Computed values

WMoO6 (space group P4/mmm), P4/mmm order with 33% unlike pairs by PW91 (remark: doubtful: it includes the strain energy of another functional's geometry) => energy relative to the ordered Fm-3m structure -5.075 meV per atom
ordered Ba0.5Sr0.5HfO3 (space group P4/mmm), P4/mmm order with 67% unlike pairs by MACE-MPA-0 (machine-learned potential) => energy relative to the ordered Fm-3m structure -1.440 meV per atom